compound  space group  system  functional  result
KCdAs  #194  -  r2SCAN+rVV10 with independent particles and HSE06's gap, where absorption reaches 1 per μm  threshold energy hν for an absorption coefficient of 1 per micron 0.56 eV
CePd₆O₈  #225  -  r2SCAN meta-GGA  net magnetic moment μ 0.00 μ_B/atom
K₂NaAgAl₄S₈(001)  #19  -  r2SCAN+rVV10  surface energy per unit area 0.58 J m⁻²
Ag₃Cu₈AuO₆  #2  -  strained cells' stresses (r2SCAN+U)  longitudinal elastic modulus (AMSET input) 100 GPa
FeRuSi₄  #64  -  r2SCAN meta-GGA  clamped-ion permittivity ε_∞ computed with the r2SCAN functional 19.86
Ca₂Ga₂O₅  #46  -  r2SCAN meta-GGA  formation enthalpy -2.63 eV per atom
KNiF5  Pna21  no spin  r2SCAN meta-GGA  calculated direct band gap 1.67 eV
α-GeSe  Pnma  temperature: 600, bands: hse06, carriers: electrons, doping: 19  r2SCAN's bands fitted to HSE06's (with spin-orbit coupling)  HSE06 band gap of the underlying bands, including spin–orbit coupling 1.34 eV